Calculated properties

| Formula | Space group | Case | Theory | d_min(C–X) in bulk, X = any neighboring atom, charge state 0 [Å] | Löwdin atomic charge on C in the bulk (q = 0) [e] | Local magnetic moment of C in the bulk host, charge state 0 (Hirshfeld partitioning) [μB] | Relaxation volume Ω_rel in the bulk for charge state 0 [Å^3] |
|---|---|---|---|---|---|---|---|
| AlN | P63mc | interstitial C at the threading screw (c-type) dislocation, Burgers vector [0001], line along [0001], lowest core structure found, one defect per 10.0 Å of line | DFT-r2SCAN | 1.31 | -0.50 | 0.67 | 13.1 |